Computed values

[r2SCAN+rVV10] HfO2 (polar orthorhombic, No. 29) doped with Nb on 12.5% of cation sites and N on 6.25% of anion sites, unstressed, disorder represented by a single Hf28Nb4O60N4 quasirandom cell: Q_Bader(Nb), mean = 2.76 e, Q_Bader(Hf), mean = 2.72 e, Q_Bader(O), mean = -1.35 e, Q_Bader(N), mean = -1.56 e
[r2SCAN+rVV10] tetragonal (P42/nmc) Hf0.5Zr0.5O2 with Nb on 12.5% of the cation sites and compensating vacancies on 3.12% of the cation sites, stress-free, one quasi-random Zr14Hf13Nb4O64 cell (remark: the tetragonal cell is distorted, and is tetragonal only on average): Q_Bader(Nb), mean = 2.86 e, Q_Bader(Hf), mean = 2.75 e, Q_Bader(Zr), mean = 2.69 e, Q_Bader(O), mean = -1.32 e
[r2SCAN+rVV10] (Nb, N)-codoped Pbcn HfO2 with 3.12% of the cations replaced by Nb and 1.56% of the anions by N, unstressed, disorder represented by a single Hf31NbO63N quasirandom cell: Q_Bader(Nb), mean = 2.75 e, Q_Bader(Hf), mean = 2.74 e, Q_Bader(O), mean = -1.37 e, Q_Bader(N), mean = -1.54 e
[r2SCAN+rVV10] (Nb, N)-codoped Pbcn HfO2 with 6.25% of the cations replaced by Nb and 3.12% of the anions by N, unstressed, disorder represented by a single Hf30Nb2O62N2 quasirandom cell: Q_Bader(Nb), mean = 2.75 e, Q_Bader(Hf), mean = 2.74 e, Q_Bader(O), mean = -1.36 e, Q_Bader(N), mean = -1.54 e
[r2SCAN+rVV10] tetragonal (P42/nmc) ZrO2 with Nb on 3.12% of the cation sites and N on 1.56% of the anion sites, stress-free, one quasi-random Zr31NbO63N cell: Q_Bader(Nb), mean = 2.72 e, Q_Bader(Zr), mean = 2.70 e, Q_Bader(O), mean = -1.35 e, Q_Bader(N), mean = -1.55 e
[r2SCAN+rVV10] ZrO2 in the monoclinic P21/c structure, cation sublattice 12.5% occupied by Nb and 3.12% vacant to compensate the dopant charge, unstressed, disorder represented by a single Zr27Nb4O64 quasirandom cell: Q_Bader(Nb), mean = 2.84 e, Q_Bader(Zr), mean = 2.68 e, Q_Bader(O), mean = -1.31 e